Simulation summary

ZnPd4Mg2Y (R-3m) by DFT-r2SCAN -> Im ε_inter at ħω = 3 eV 8.2, Im ε_inter at ħω = 5 eV 5.4
Cu4MgNd (F-43m) by DFT-r2SCAN -> Im ε_inter at ħω = 3 eV 9.7, Im ε_inter at ħω = 5 eV 6.7